formula  symmetry  system  method  remark  result
Li4SrN2  I4_1/amd  -  vdW-DF-cx  -  harmonic mean of the directional hole effective masses 4.517 m_e
CNH6F  R3m  atomically thin sheet, 1 layer thick  PBEsol+D3(BJ)  doubtful  E_vac − E_VBM 7.86 eV
InGaSe2  P3m1  atomically thin sheet, 3-layer slab  HSE06@PBE  doubtful  E_vac − E_VBM 5.66 eV
SrCa3Pb2Ti2O12  P-4  -  DFT-PBEsol  -  density 5.996 g/cm^3; mean NN distance 2.066 Å; lattice parameter a 5.568 Å; cell length c 8.129 Å; average distance from Sr to its 8 nearest neighbors 2.666 Å; average distance from Ca to its 8 nearest neighbors 2.615 Å
cotunnite-type barium dihydride(001) surface  -  film 7.8 angstroms in thickness  DFT-PBEsol  -  surface energy 0.51 J/m²
L12 Pd3Fe(111) surface  Pm-3m  film 6.6 angstroms in thickness  SevenNet-l3i5 (machine-learned potential)  -  surface energy 1.32 J/m²
MnFe3  P4/mmm  -  DFT-r2SCAN  -  net magnetization 2.08 μB per atom
LaAgF4  R-3m  (11-20) surface, 8.3 Å film  DFT-PBEsol  -  mean NN distance 2.327 Å; height difference between the highest and lowest nuclei in the film 6.358 Å; shortest nearest-neighbor distance 2.287 Å
YIn2N3(001) surface  Immm  film 5.0 angstroms in thickness  DFT-PBE  -  workfunction 4.89 eV
WSeTe  P6_3mc  -  HSE03  -  calculated lowest direct bandgap 1.552 eV
stannous oxide  Pmn2_1  atomically thin sheet, 2-layer slab  DFT (LDA)  -  cleavage energy 0.32 J/m²
GaAl2Sb2As  Imm2  (100) surface, 8.6 Å film  r2SCAN+D3(BJ)  -  electron affinity χ 4.02 eV